Calculated properties

AMSET without the carriers' screening of phonons (r²SCAN's bands fitted to HSE06's, with spin-orbit coupling) run on TlScSe₂ [R-3m, No. 166], temperature: 900, bands: hse06, carriers: electrons, doping: 19 finished: S (AMSET, ne = 10¹⁹ cm⁻³, T = 900 K) = -513 uV/K, n-type PF_max at 900 K calculated with AMSET = 11.9 μW/(cm K²), peak n-type thermoelectric power factor S²σ at 900 K along the most favorable axis, from AMSET = 15.2 μW/(cm K²), best-to-worst-axis S²σ ratio at 900 K from AMSET, at the electron concentration that maximizes the best-axis S²σ = 2.8, zT_max (n-type, 900 K, assumed κ_lat) = 0.74